We ran RPBE ΔSCF on r2SCAN+rVV10 geometries on a surface Ti atom (bonded to 8 Si, and to O of the adsorbate; level with the adsorbate-free surface's top heavy atom; one of 2 alike) beside intact adsorbed CF3COOH on TiSi2(001) (Strukturbericht C54, clean surface) (at a coverage of 0.64/nm²) (remark: its lab check passed, but had no case like this; the thin slab distorts; the surface is metastable, as it has a lower form; its calibration, in a metal, may not carry over) and found that its Ti 2p3/2 BE (vs. EF, one-point calibration to experiment) is 453.91 eV. When a Ti atom (bonded to 6 N at 2.07 to 2.17 Å; bonded to the added N; in the electrode's outer plane) at interstitial N (2.1 Å into the monoclinic HfO2(010) from the electrode's outer plane) in a stack of monoclinic HfO2(010) slab contacted on both sides by TiN(001) is calculated with PBEsol ΔSCF on r2SCAN geometries (remark: atoms' shifts narrowly missed their lab check; one small model of the interface; the stack has a lower, rebuilt form; includes a wider rearrangement of the stack; atoms move off their sites), the Ti 2p3/2 BE (vs. EF, calibrated to one measured line) is 455.74 eV, the Ti 2p XPS chemical shift from the mean line of the electrode interior in the defect-free stack is 0.22 eV, the Ti 2p binding energy shift due to initial-state effects, relative to the line averaged over the electrode interior before the defect is introduced is 0.26 eV and the screening term of ΔBE(Ti 2p) vs. avg. BE inside the electrode without the defect is -0.04 eV. When a surface Ti atom (bonded to 5 N, and to N of the adsorbate; 0.1 Å below the adsorbate-free surface's top heavy atom) beside intact adsorbed aniline on pristine TiN(100) (at a coverage of 0.86/nm²) is calculated with PBEsol ΔSCF on r2SCAN+rVV10 geometries (remark: its lab check passed, but had no case like this; its calibration, in a metal, may not carry over), the Ti 2p3/2 BE (vs. EF, one-point calibration to experiment) is 454.83 eV.